Relaxed structures from a DFT study of NH2 adsorbed on Ru(10-15) precovered with 0.6 cymene per nm²

They can include metastable forms and reference structures, such as a clean host or a free molecule. Learned potentials proposed many of the starting structures, and made any amorphous part.

A slab (C10H16NRu100), relaxed in rev-vdW-DF2 with the first 50 atoms held:
127
Lattice="14.2115 0 0 -6.4626 11.9131 0 0 0 25" pbc="T T F"
Ru 7.378 0.919 6
Ru 6.086 3.301 6
Ru 4.793 5.684 6
Ru 3.501 8.067 6
Ru 2.208 10.449 6
Ru 0.273 0.148 6.134
Ru -1.02 2.53 6.134
Ru -2.312 4.913 6.134
Ru -3.605 7.296 6.134
Ru -4.897 9.678 6.134
Ru 4.793 1.058 6.803
Ru 3.501 3.441 6.803
Ru 2.208 5.824 6.803
Ru 0.916 8.206 6.803
Ru -0.377 10.589 6.803
Ru 11.899 0.287 6.937
Ru 10.607 2.67 6.937
Ru 9.314 5.053 6.937
Ru 8.022 7.435 6.937
Ru 6.729 9.818 6.937
Ru 2.208 1.198 7.607
Ru 0.916 3.581 7.607
Ru -0.377 5.963 7.607
Ru -1.669 8.346 7.607
Ru -2.962 10.729 7.607
Ru 9.314 0.427 7.741
Ru 8.022 2.81 7.741
Ru 6.729 5.192 7.741
Ru 5.437 7.575 7.741
Ru 4.144 9.957 7.741
Ru -0.377 1.338 8.411
Ru -1.669 3.72 8.411
Ru -2.962 6.103 8.411
Ru -4.254 8.485 8.411
Ru -5.547 10.868 8.411
Ru 6.729 0.567 8.544
Ru 5.437 2.949 8.544
Ru 4.144 5.332 8.544
Ru 2.852 7.714 8.544
Ru 1.559 10.097 8.544
Ru 11.25 1.477 9.214
Ru 9.957 3.86 9.214
Ru 8.665 6.242 9.214
Ru 7.372 8.625 9.214
Ru 6.08 11.008 9.214
Ru 4.144 0.706 9.348
Ru 2.852 3.089 9.348
Ru 1.559 5.471 9.348
Ru 0.267 7.854 9.348
Ru -1.026 10.237 9.348
Ru 8.672 1.617 10.008
Ru 7.376 4.002 10.009
Ru 6.082 6.388 10.006
Ru 4.799 8.774 10.011
Ru 3.509 11.152 10.012
Ru 1.571 0.851 10.109
Ru 0.271 3.235 10.118
Ru -1.016 5.611 10.122
Ru -2.311 8 10.121
Ru -3.603 10.373 10.118
Ru 6.078 1.748 10.806
Ru 4.778 4.145 10.807
Ru 3.501 6.522 10.79
Ru 2.201 8.905 10.796
Ru 0.912 11.295 10.789
Ru 13.174 0.971 10.932
Ru 11.879 3.367 10.95
Ru 7.998 10.514 10.932
Ru 10.598 5.747 10.957
Ru 9.298 8.12 10.952
Ru 3.481 1.889 11.616
Ru 0.892 6.651 11.649
Ru -0.399 9.038 11.647
Ru 10.583 1.12 11.739
Ru 9.288 3.485 11.71
Ru 2.188 4.263 11.651
Ru 7.987 5.886 11.71
Ru 6.71 8.262 11.739
Ru -1.697 11.422 11.65
Ru 5.416 10.646 11.755
Ru 0.881 2.015 12.325
Ru -0.41 4.379 12.334
Ru -1.667 6.809 12.32
Ru -3.019 9.185 12.334
Ru -4.295 11.558 12.325
Ru 7.964 1.242 12.478
Ru 6.706 3.642 12.462
Ru 5.383 6.003 12.478
Ru 4.096 8.393 12.47
Ru 2.804 10.773 12.47
Ru 12.614 2.171 13.081
Ru 8.7 9.393 13.082
Ru 7.416 11.732 13.085
Ru 11.286 4.563 13.161
Ru 2.899 6.2 13.227
Ru 9.971 6.96 13.157
Ru 1.621 8.586 13.232
Ru 0.317 10.963 13.228
Ru 5.513 1.35 13.297
Ru 4.138 3.883 13.297
H -0.822 7.376 14.292
H 7.271 4.553 14.58
N 4.658 2.525 14.79
H 8.189 3.098 15.121
H 3.846 2.082 15.233
C 10.558 4.271 15.237
C 9.311 4.945 15.168
C 9.267 6.371 15.186
C 8.04 4.172 15.293
C -2.43 5.026 15.286
C -2.465 6.457 15.303
C -3.724 7.125 15.312
H -2.019 9.269 15.274
H 8.311 6.856 15.396
C -1.175 7.245 15.365
H 5.29 2.87 15.519
H 10.564 3.206 15.484
H 0.257 5.587 15.531
H -1.512 4.516 15.57
H -3.775 8.167 15.622
C -1.34 8.668 15.899
H -0.364 9.178 15.888
C -0.029 6.507 16.063
H 0.863 7.152 16.082
H 7.615 4.32 16.303
H -1.716 8.665 16.936
H -0.294 6.252 17.102

A slab (C10H16NRu100), relaxed in rev-vdW-DF2 with the first 50 atoms held:
127
Lattice="14.2115 0 0 -6.4626 11.9131 0 0 0 25" pbc="T T F"
Ru 7.378 0.919 6
Ru 6.086 3.301 6
Ru 4.793 5.684 6
Ru 3.501 8.067 6
Ru 2.208 10.449 6
Ru 0.273 0.148 6.134
Ru -1.02 2.53 6.134
Ru -2.312 4.913 6.134
Ru -3.605 7.296 6.134
Ru -4.897 9.678 6.134
Ru 4.793 1.058 6.803
Ru 3.501 3.441 6.803
Ru 2.208 5.824 6.803
Ru 0.916 8.206 6.803
Ru -0.377 10.589 6.803
Ru 11.899 0.287 6.937
Ru 10.607 2.67 6.937
Ru 9.314 5.053 6.937
Ru 8.022 7.435 6.937
Ru 6.729 9.818 6.937
Ru 2.208 1.198 7.607
Ru 0.916 3.581 7.607
Ru -0.377 5.963 7.607
Ru -1.669 8.346 7.607
Ru -2.962 10.729 7.607
Ru 9.314 0.427 7.741
Ru 8.022 2.81 7.741
Ru 6.729 5.192 7.741
Ru 5.437 7.575 7.741
Ru 4.144 9.957 7.741
Ru -0.377 1.338 8.411
Ru -1.669 3.72 8.411
Ru -2.962 6.103 8.411
Ru -4.254 8.485 8.411
Ru -5.547 10.868 8.411
Ru 6.729 0.567 8.544
Ru 5.437 2.949 8.544
Ru 4.144 5.332 8.544
Ru 2.852 7.714 8.544
Ru 1.559 10.097 8.544
Ru 11.25 1.477 9.214
Ru 9.957 3.86 9.214
Ru 8.665 6.242 9.214
Ru 7.372 8.625 9.214
Ru 6.08 11.008 9.214
Ru 4.144 0.706 9.348
Ru 2.852 3.089 9.348
Ru 1.559 5.471 9.348
Ru 0.267 7.854 9.348
Ru -1.026 10.237 9.348
Ru 8.671 1.623 10.007
Ru 7.38 4.005 10.011
Ru 6.087 6.388 10.012
Ru 4.797 8.771 10.015
Ru 3.505 11.15 10.011
Ru 1.571 0.854 10.12
Ru 0.274 3.229 10.127
Ru -1.016 5.612 10.124
Ru -2.31 8 10.126
Ru -3.597 10.377 10.108
Ru 6.083 1.756 10.798
Ru 4.791 4.143 10.796
Ru 3.496 6.523 10.798
Ru 2.202 8.908 10.799
Ru 0.913 11.291 10.796
Ru 13.169 0.986 10.945
Ru 11.898 3.366 10.934
Ru 10.593 5.741 10.949
Ru 9.299 8.125 10.94
Ru 8.014 10.51 10.939
Ru 3.481 1.889 11.648
Ru 2.182 4.263 11.65
Ru 0.888 6.656 11.65
Ru -0.4 9.038 11.646
Ru 10.585 1.1 11.716
Ru 9.275 3.504 11.721
Ru 7.998 5.884 11.714
Ru 6.713 8.266 11.725
Ru 5.421 10.651 11.72
Ru -1.691 11.416 11.651
Ru 0.893 1.975 12.331
Ru -0.36 4.43 12.346
Ru -1.724 6.821 12.329
Ru -3.026 9.171 12.343
Ru -4.26 11.558 12.31
Ru 7.969 1.243 12.474
Ru 6.679 3.621 12.475
Ru 5.384 6.006 12.474
Ru 4.087 8.385 12.478
Ru 2.801 10.774 12.473
Ru 11.284 4.595 13.139
Ru 9.994 6.989 13.115
Ru 8.701 9.405 13.127
Ru 7.454 11.675 13.124
Ru 5.487 1.437 13.238
Ru 12.611 2.191 13.155
Ru 4.191 3.818 13.233
Ru 2.902 6.198 13.236
Ru 1.608 8.579 13.236
Ru 0.319 10.964 13.234
H 8.656 6.26 14.456
N 7.688 10.315 14.728
H 9.91 2.24 14.947
C -0.994 4.186 14.913
H -0.049 4.748 14.887
C 10.848 2.798 15.016
H 6.832 9.844 15.038
C 12.056 2.06 15.246
H 1.249 2.595 15.191
C -0.91 2.765 15.183
C 10.762 4.222 15.221
C -2.202 4.932 15.166
C 9.205 6.242 15.447
H 8.656 4.174 15.46
H -2.116 5.98 15.457
H 10.111 6.887 15.457
H 8.247 10.581 15.542
H 12.004 1.024 15.587
H 0.393 1.12 15.7
C 0.374 2.218 15.746
C 9.496 4.791 15.834
H 8.488 6.721 16.131
H 0.485 2.529 16.801
C 9.566 4.637 17.364
H 9.757 3.591 17.645
H 8.619 4.949 17.829
H 10.376 5.255 17.782

A slab (C10H16NRu100), relaxed in rev-vdW-DF2 with the first 50 atoms held:
127
Lattice="14.2115 0 0 -6.4626 11.9131 0 0 0 25" pbc="T T F"
Ru 7.378 0.919 6
Ru 6.086 3.301 6
Ru 4.793 5.684 6
Ru 3.501 8.067 6
Ru 2.208 10.449 6
Ru 0.273 0.148 6.134
Ru -1.02 2.53 6.134
Ru -2.312 4.913 6.134
Ru -3.605 7.296 6.134
Ru -4.897 9.678 6.134
Ru 4.793 1.058 6.803
Ru 3.501 3.441 6.803
Ru 2.208 5.824 6.803
Ru 0.916 8.206 6.803
Ru -0.377 10.589 6.803
Ru 11.899 0.287 6.937
Ru 10.607 2.67 6.937
Ru 9.314 5.053 6.937
Ru 8.022 7.435 6.937
Ru 6.729 9.818 6.937
Ru 2.208 1.198 7.607
Ru 0.916 3.581 7.607
Ru -0.377 5.963 7.607
Ru -1.669 8.346 7.607
Ru -2.962 10.729 7.607
Ru 9.314 0.427 7.741
Ru 8.022 2.81 7.741
Ru 6.729 5.192 7.741
Ru 5.437 7.575 7.741
Ru 4.144 9.957 7.741
Ru -0.377 1.338 8.411
Ru -1.669 3.72 8.411
Ru -2.962 6.103 8.411
Ru -4.254 8.485 8.411
Ru -5.547 10.868 8.411
Ru 6.729 0.567 8.544
Ru 5.437 2.949 8.544
Ru 4.144 5.332 8.544
Ru 2.852 7.714 8.544
Ru 1.559 10.097 8.544
Ru 11.25 1.477 9.214
Ru 9.957 3.86 9.214
Ru 8.665 6.242 9.214
Ru 7.372 8.625 9.214
Ru 6.08 11.008 9.214
Ru 4.144 0.706 9.348
Ru 2.852 3.089 9.348
Ru 1.559 5.471 9.348
Ru 0.267 7.854 9.348
Ru -1.026 10.237 9.348
Ru 8.674 1.621 10.01
Ru 7.379 4.003 10.008
Ru 6.084 6.388 10.007
Ru 4.8 8.773 10.015
Ru 3.505 11.153 10.012
Ru 1.568 0.856 10.107
Ru 0.275 3.232 10.126
Ru -1.015 5.612 10.123
Ru -2.315 8.004 10.125
Ru -3.6 10.372 10.119
Ru 6.077 1.756 10.798
Ru 4.788 4.143 10.797
Ru 3.497 6.521 10.797
Ru 2.202 8.905 10.796
Ru 0.913 11.291 10.794
Ru 13.167 0.975 10.935
Ru 8.01 10.52 10.939
Ru 11.875 3.369 10.955
Ru 10.601 5.746 10.959
Ru 9.3 8.116 10.955
Ru 3.476 1.889 11.65
Ru 2.183 4.265 11.649
Ru 0.894 6.651 11.647
Ru -0.399 9.04 11.643
Ru 10.588 1.116 11.734
Ru 9.295 3.489 11.713
Ru 7.992 5.89 11.709
Ru 6.715 8.265 11.722
Ru 5.421 10.649 11.733
Ru -1.697 11.415 11.65
Ru 0.865 1.999 12.34
Ru -0.402 4.376 12.332
Ru -1.668 6.816 12.321
Ru -3.033 9.191 12.341
Ru -4.263 11.574 12.309
Ru 7.968 1.235 12.471
Ru 6.672 3.623 12.474
Ru 5.382 6.012 12.472
Ru 4.092 8.386 12.476
Ru 2.802 10.774 12.472
Ru 12.603 2.177 13.091
Ru 8.691 9.428 13.127
Ru 7.448 11.701 13.134
Ru 5.483 1.425 13.236
Ru 4.188 3.817 13.235
Ru 11.303 4.572 13.164
Ru 2.897 6.199 13.234
Ru 9.967 6.954 13.164
Ru 1.623 8.589 13.234
Ru 0.314 10.96 13.231
H -0.807 7.439 14.3
H 7.329 4.463 14.697
N 7.737 10.374 14.748
H 8.319 3.015 15.085
H 6.887 9.927 15.105
C 9.392 4.891 15.179
C 9.292 6.316 15.185
H -2.119 9.321 15.179
C 8.154 4.073 15.33
C 10.664 4.268 15.26
C -2.356 5.074 15.276
C -2.448 6.503 15.299
C -3.732 7.118 15.318
H 8.316 6.763 15.389
C -1.189 7.342 15.364
H 10.714 3.21 15.528
H -1.411 4.601 15.539
H 8.3 10.713 15.53
H 0.301 5.75 15.647
H -3.826 8.158 15.626
C -1.422 8.776 15.837
H -0.468 9.328 15.814
C -0.042 6.676 16.131
H 0.822 7.358 16.16
H 7.794 4.139 16.373
H -1.81 8.801 16.868
H -0.336 6.447 17.169

A slab (C10H16NRu100), relaxed in rev-vdW-DF2 with the first 50 atoms held:
127
Lattice="14.2115 0 0 -6.4626 11.9131 0 0 0 25" pbc="T T F"
Ru 7.378 0.919 6
Ru 6.086 3.301 6
Ru 4.793 5.684 6
Ru 3.501 8.067 6
Ru 2.208 10.449 6
Ru 0.273 0.148 6.134
Ru -1.02 2.53 6.134
Ru -2.312 4.913 6.134
Ru -3.605 7.296 6.134
Ru -4.897 9.678 6.134
Ru 4.793 1.058 6.803
Ru 3.501 3.441 6.803
Ru 2.208 5.824 6.803
Ru 0.916 8.206 6.803
Ru -0.377 10.589 6.803
Ru 11.899 0.287 6.937
Ru 10.607 2.67 6.937
Ru 9.314 5.053 6.937
Ru 8.022 7.435 6.937
Ru 6.729 9.818 6.937
Ru 2.208 1.198 7.607
Ru 0.916 3.581 7.607
Ru -0.377 5.963 7.607
Ru -1.669 8.346 7.607
Ru -2.962 10.729 7.607
Ru 9.314 0.427 7.741
Ru 8.022 2.81 7.741
Ru 6.729 5.192 7.741
Ru 5.437 7.575 7.741
Ru 4.144 9.957 7.741
Ru -0.377 1.338 8.411
Ru -1.669 3.72 8.411
Ru -2.962 6.103 8.411
Ru -4.254 8.485 8.411
Ru -5.547 10.868 8.411
Ru 6.729 0.567 8.544
Ru 5.437 2.949 8.544
Ru 4.144 5.332 8.544
Ru 2.852 7.714 8.544
Ru 1.559 10.097 8.544
Ru 11.25 1.477 9.214
Ru 9.957 3.86 9.214
Ru 8.665 6.242 9.214
Ru 7.372 8.625 9.214
Ru 6.08 11.008 9.214
Ru 4.144 0.706 9.348
Ru 2.852 3.089 9.348
Ru 1.559 5.471 9.348
Ru 0.267 7.854 9.348
Ru -1.026 10.237 9.348
Ru 8.666 1.618 10.004
Ru 7.374 4.006 10.013
Ru 6.089 6.39 10.014
Ru 4.797 8.772 10.012
Ru 3.505 11.149 10.012
Ru 1.568 0.851 10.121
Ru 0.273 3.229 10.122
Ru -1.019 5.613 10.121
Ru -2.307 7.996 10.122
Ru -3.601 10.379 10.11
Ru 6.079 1.75 10.803
Ru 4.782 4.143 10.804
Ru 3.498 6.524 10.79
Ru 2.203 8.909 10.799
Ru 0.912 11.293 10.791
Ru 11.895 3.365 10.927
Ru 10.591 5.736 10.947
Ru 9.292 8.131 10.942
Ru 8.008 10.506 10.936
Ru 13.177 0.99 10.952
Ru 3.481 1.887 11.614
Ru 2.189 4.265 11.646
Ru -0.403 9.036 11.649
Ru 10.578 1.105 11.713
Ru 9.271 3.504 11.717
Ru 7.995 5.879 11.74
Ru 0.888 6.654 11.651
Ru 5.416 10.648 11.735
Ru -1.691 11.422 11.651
Ru 6.705 8.264 11.75
Ru 0.908 2.012 12.324
Ru -0.381 4.424 12.322
Ru -1.708 6.814 12.325
Ru -3.007 9.169 12.332
Ru -4.284 11.548 12.322
Ru 7.952 1.248 12.48
Ru 6.708 3.639 12.459
Ru 5.386 5.994 12.481
Ru 4.09 8.396 12.473
Ru 2.802 10.769 12.472
Ru 11.293 4.588 13.146
Ru 9.991 6.998 13.088
Ru 8.709 9.347 13.085
Ru 7.442 11.718 13.091
Ru 12.584 2.195 13.158
Ru 2.904 6.197 13.229
Ru 1.604 8.576 13.235
Ru 0.322 10.967 13.231
Ru 5.514 1.359 13.298
Ru 4.136 3.884 13.298
H 10.084 1.495 14.695
C 10.825 2.292 14.818
N 4.638 2.52 14.788
C 10.331 3.651 14.92
H 9.251 3.807 14.965
H 0.188 0.309 15.062
C -1.601 4.389 15.139
H 3.828 2.067 15.225
C -1.122 3.008 15.188
C 12.139 1.934 15.256
C 11.228 4.702 15.308
H -0.866 5.186 15.29
H 5.356 11.751 15.313
H -0.084 2.849 15.486
H 5.267 2.867 15.517
H 9.784 6.315 15.454
H -2.722 6.798 15.765
C 12.359 0.589 15.922
C 10.751 5.995 15.903
C 13.825 0.175 16.018
H 7.46 11.039 16.327
H 0.165 0.799 16.742
H 10.562 5.885 16.986
C 11.725 0.603 17.325
H 10.652 0.835 17.271
H 5.377 11.534 17.808
H 12.21 1.36 17.962

A slab (C10H14Ru100), relaxed in rev-vdW-DF2 with the first 50 atoms held:
124
Lattice="14.2115 0 0 -6.4626 11.9131 0 0 0 25" pbc="T T F"
Ru 7.378 0.919 6
Ru 6.086 3.301 6
Ru 4.793 5.684 6
Ru 3.501 8.067 6
Ru 2.208 10.449 6
Ru 0.273 0.148 6.134
Ru -1.02 2.53 6.134
Ru -2.312 4.913 6.134
Ru -3.605 7.296 6.134
Ru -4.897 9.678 6.134
Ru 4.793 1.058 6.803
Ru 3.501 3.441 6.803
Ru 2.208 5.824 6.803
Ru 0.916 8.206 6.803
Ru -0.377 10.589 6.803
Ru 11.899 0.287 6.937
Ru 10.607 2.67 6.937
Ru 9.314 5.053 6.937
Ru 8.022 7.435 6.937
Ru 6.729 9.818 6.937
Ru 2.208 1.198 7.607
Ru 0.916 3.581 7.607
Ru -0.377 5.963 7.607
Ru -1.669 8.346 7.607
Ru -2.962 10.729 7.607
Ru 9.314 0.427 7.741
Ru 8.022 2.81 7.741
Ru 6.729 5.192 7.741
Ru 5.437 7.575 7.741
Ru 4.144 9.957 7.741
Ru -0.377 1.338 8.411
Ru -1.669 3.72 8.411
Ru -2.962 6.103 8.411
Ru -4.254 8.485 8.411
Ru -5.547 10.868 8.411
Ru 6.729 0.567 8.544
Ru 5.437 2.949 8.544
Ru 4.144 5.332 8.544
Ru 2.852 7.714 8.544
Ru 1.559 10.097 8.544
Ru 11.25 1.477 9.214
Ru 9.957 3.86 9.214
Ru 8.665 6.242 9.214
Ru 7.372 8.625 9.214
Ru 6.08 11.008 9.214
Ru 4.144 0.706 9.348
Ru 2.852 3.089 9.348
Ru 1.559 5.471 9.348
Ru 0.267 7.854 9.348
Ru -1.026 10.237 9.348
Ru 8.669 1.619 10.006
Ru 7.377 4.005 10.009
Ru 6.087 6.39 10.012
Ru 4.797 8.77 10.013
Ru 3.505 11.149 10.012
Ru 1.572 0.852 10.121
Ru 0.274 3.233 10.122
Ru -1.017 5.614 10.123
Ru -2.307 7.997 10.124
Ru -3.598 10.38 10.111
Ru 6.082 1.757 10.798
Ru 4.79 4.14 10.798
Ru 3.495 6.522 10.797
Ru 2.203 8.908 10.797
Ru 0.909 11.289 10.798
Ru 11.898 3.366 10.933
Ru 10.594 5.744 10.946
Ru 9.297 8.128 10.94
Ru 8.001 10.504 10.937
Ru 13.165 0.986 10.951
Ru 3.483 1.885 11.646
Ru 2.187 4.264 11.65
Ru 0.886 6.652 11.648
Ru -0.401 9.037 11.65
Ru 10.586 1.102 11.716
Ru 9.273 3.502 11.711
Ru 8 5.88 11.721
Ru 6.707 8.263 11.745
Ru 5.418 10.647 11.737
Ru -1.691 11.418 11.651
Ru 0.897 1.996 12.321
Ru -0.359 4.429 12.331
Ru -1.718 6.807 12.332
Ru -3.007 9.174 12.333
Ru -4.29 11.542 12.326
Ru 7.967 1.24 12.473
Ru 6.679 3.623 12.475
Ru 5.384 6.004 12.474
Ru 4.09 8.387 12.474
Ru 2.799 10.773 12.473
Ru 11.281 4.582 13.131
Ru 9.999 6.991 13.111
Ru 8.702 9.364 13.086
Ru 7.45 11.707 13.084
Ru 5.488 1.437 13.238
Ru 12.607 2.19 13.171
Ru 4.191 3.817 13.235
Ru 2.899 6.198 13.236
Ru 1.607 8.575 13.234
Ru 0.32 10.961 13.237
H 8.737 6.364 14.548
H 9.712 2.262 14.8
C 10.697 2.719 14.934
C -1.007 3.829 15.036
H -0.009 4.286 15.048
C 11.808 1.85 15.174
C 10.745 4.138 15.183
C -2.148 4.712 15.168
C -1.092 2.421 15.293
H 11.627 0.796 15.395
H 10.315 6.829 15.444
H 1.029 2.033 15.472
H 8.645 4.253 15.454
H -1.963 5.738 15.495
C 9.355 6.272 15.494
H 0.004 0.588 15.663
C 9.535 4.79 15.832
C 0.071 1.67 15.876
H 8.737 6.798 16.238
H 0.093 1.791 16.974
C 9.614 4.58 17.355
H 9.726 3.513 17.598
H 8.702 4.95 17.845
H 10.477 5.118 17.778
